Calculated properties

(110)-oriented CoTi4Zr surface (P4/mmm, No. 123), film thickness 8.3 Å by GGA-PBEsol → calculated band gap 0.00 eV
Al2Re3Mn (Amm2, No. 38) by HSE06 → calculated band gap 0.00 eV